Simulation summary

Compound  Symmetry  Method  Remark  Hole conductivity effective mass (directional harmonic mean) [m_e]
Cs3AuGe4  Pmmn  LDA  doubtful  0.399